Computed values

Within HSE06 hybrid DFT, SiC7 (No. 215) is found to have a calculated lowest direct bandgap of 4.012 eV. AuLi (No. 194) (in the AuSn lattice) was studied in GGA-PBEsol, where its density of electronic states g(E) within roughly 0.2 eV on either side of the Fermi level equals 0.286 states/eV per atom and its average vF equals 7.911 10⁵ m/s. Within GGA-PBEsol, W2CrO9 (No. 65) is found to have a density of electronic states g(E) within roughly 0.4 eV on either side of the Fermi level of 0.229 states/eV per atom. Within GFN1-xTB (tight binding), zinc-blende AlAs is found to have a Hill-averaged shear modulus GH of 27.50 GPa, a Hill Young's modulus EH of 72.47 GPa and an energy difference ΔE with respect to the P63/mmc phase of 40.77 meV per atom. When it is measured, the shear modulus is 42.4 GPa and the Young's modulus is 116 GPa.